DFT results

[r2SCAN] interstitial N segregated to the (103)[010] STGB of C11b-structured WSi2, one solute atom per 1.00 nm² (remark: not checked against measurements): Rice-Wang change in the work of separation per solute atom (negative if embrittling) (solute left where the cleavage finds it) = -3.01 eV, change in the work of separation per area (solute left where the cleavage finds it) = -0.48 J/m², free-surface segregation energy from an interstitial site in bulk WSi2 (negative if bound) (solute left where the cleavage finds it) = -4.52 eV
[PBEsol] As substituting for Si at the coincidence interface of C54 TiSi2(001) with Ru(0001), one solute atom per 0.79 nm², matched at 1:3 surface cells, rotated by 29.9°, Ru strained by 2% and 1.4%, with a the shortest axis and c the longest (remark: the same calculation in r2SCAN missed its lab check; an idealized interface, with no sites tried inside the Ru; the conductor would break within itself first): Rice-Wang change in the work of separation per solute atom (negative if embrittling) (solute on the TiSi2 fracture surface) = -0.37 eV